{"compound": "monoclinic InSb3STe5", "space_group": "Cm, no. 8", "method": "PET-OMAD-S+D3(BJ) (machine-learned potential)", "remark": "without LO-TO splitting", "highest phonon wavenumber at q = 0 (without LO–TO splitting) [cm⁻¹]": 176}
{"compound": "hexagonal La3FeAl3Si2", "space_group": "P-62m, no. 189", "method": "PBEsol", "remark": "without LO-TO splitting", "highest phonon wavenumber at q = 0 (without LO–TO splitting) [cm⁻¹]": 305}
{"compound": "monoclinic Ni3Sn2Sb2", "space_group": "Cm, no. 8", "method": "PBEsol", "remark": "without LO-TO splitting", "highest phonon wavenumber at q = 0 (without LO–TO splitting) [cm⁻¹]": 247}
{"compound": "NiCuAl2", "space_group": "R3m", "method": "PBEsol", "remark": "without LO-TO splitting", "highest phonon wavenumber at q = 0 (without LO–TO splitting) [cm⁻¹]": 359}
{"compound": "monoclinic Pd7Ni5", "space_group": "C2/m, no. 12", "method": "MEAM (force field)", "remark": "without LO-TO splitting", "highest phonon wavenumber at q = 0 (without LO–TO splitting) [cm⁻¹]": 236}
{"compound": "orthorhombic K3F2Br", "space_group": "Immm, no. 71", "method": "PBEsol", "remark": "without LO-TO splitting", "highest phonon wavenumber at q = 0 (without LO–TO splitting) [cm⁻¹]": 224}
{"compound": "tetragonal TiPd8", "space_group": "I4/mmm, no. 139", "method": "MEAM (force field)", "remark": "without LO-TO splitting", "highest phonon wavenumber at q = 0 (without LO–TO splitting) [cm⁻¹]": 248}
{"compound": "orthorhombic ordered HgSe0.6Te0.4", "space_group": "Imm2, no. 44", "method": "PBEsol", "remark": "without LO-TO splitting", "highest phonon wavenumber at q = 0 (without LO–TO splitting) [cm⁻¹]": 169}